Computed values

Formula & Case & Functional & Remark & Result \\
\hline
diamond cubic silicon & Pt–F defect pair (Pt_{Si}–F_{i}), net spin moment: 1 μB for charge 0, 0 μB for charge -1, metastable defect configuration for charge -1 & hybrid DFT (HSE06) & from an extrapolated curve; such barriers missed their lab check, and real ones can be far lower & Eb,n (classical, CC diagram, q = 0 before capture) 0.00 eV; hole capture barrier Eb (classical, CCD, initial charge state q = -1) 1.18 eV \\
wurtzite zinc oxide & Na–Na defect pair (Na_{Zn}–Na_{Zn}), charge -1, spin 1/2, about Cs symmetry, nucleus: Zn with 4 O at 1.93 to 2.00 Å, 4.59 Å from the atom with the most spin, mean of 2 alike & r2SCAN on HSE06 geometries & the isotropic part lacks core polarization & a_iso(⁶⁷Zn) -3.40 MHz; ⁶⁷Zn anisotropic hyperfine constant b (A∥ = a + 2b) 0.53 MHz \\